Calculated properties

compound	space group	case	theory	remark	EA [eV]	measured
NbMoS3Se	Cm	sheet, 1 layer	LDA	-	6.0	-
Zr₃S₅Te	P31m, No. 157	atomically thin sheet, 3-layer	HISS	-	5.0	-
InAlSe2	P-1	(100) surface, 9.9 Å film	HSE06	-	3.5	-
SrFeO₆I(11-20) slab	P312, No. 149	film thickness 5.2 Å	r²SCAN+rVV10	not the ground state	5.5	-
SnZnO₂ (tin zinc oxide)	Pm, No. 6	(010) facet, film thickness 8.5 Å	vdW-DF2	-	3.6	-
Cd₂ZnS₂Te(010) slab	Cm, No. 8	film thickness 4.1 Å	HISS+SOC	-	3.1	-
InAl₄P₂As₃(010) slab	Cm, No. 8	film thickness 6.0 Å	HISS	-	4.8	-
ordered AuBr₀.₅I₀.₅	P4₂cm, No. 101	atomically thin sheet, 4-layer	TASK	doubtful	2.5	-
melilite-type Be₂Y₂SiO₇(100) slab	-	film thickness 10.9 Å	HISS	-	1.2	-
CaNb2O6	C2/m	(010) surface, 7.6 Å film	HSE06	-	2.3	-
Tl4InI5	Immm	(010) surface, 13.7 Å film	HSE06	-	2.6	-
Li₃Ba₂TaN₄ (lithium barium tantalum nitride)	C2/c, No. 15	(001) facet, film thickness 19.2 Å	PBEsol	-	1.4	-
orthorhombic LaYO3	Pnma	(100) surface, 9.1 Å film	HSE06	-	1.8	-
Cs5CuSb2	R-3m	(11-20) surface, 15.9 Å film	LDA	-	1.4	-
SrSiAs₂(110) slab	I-42d, No. 122	film thickness 10.1 Å	PBEsol	-	3.2	-
MgO	P63mc	(11-20) surface, 8.1 Å film	TM	-	2.6	MgO (Fm-3m): electron affinity 1 eV
RbKMgH₄ (rubidium potassium magnesium hydride)	I4mm, No. 107	(100) facet, film thickness 6.1 Å	r²SCAN+rVV10	-	0.7	-
RaCa₂Sb₂ (radium calcium antimonide)	P-3m1, No. 164	(11-20) facet, film thickness 10.3 Å	r2SCAN	-	2.3	-
SrScIn intermetallic	P4/nmm, No. 129	(100) facet, film thickness 4.9 Å	LDA	-	1.7	-
Sr₂AlBiO₆ (strontium aluminum bismuth oxide)	I4/m, No. 87	(100) facet, film thickness 5.6 Å	LDA	-	4.0	-
BeCdSSe(11-20) slab	P3m1, No. 156	film thickness 17.1 Å	PBEsol+D3(BJ)	-	3.8	-
Pb₃SnS₄ (lead tin sulfide)	P2₁/m, No. 11	(010) facet, film thickness 4.1 Å	r²SCAN+rVV10	-	3.1	-
Sr2MgSb2	Cmc21	(110) surface, 9.2 Å film	HSEsol	-	2.2	-
KICl₂ (potassium dichloroiodate)	C2/c, No. 15	(001) facet, film thickness 4.3 Å	PBEsol	-	3.7	-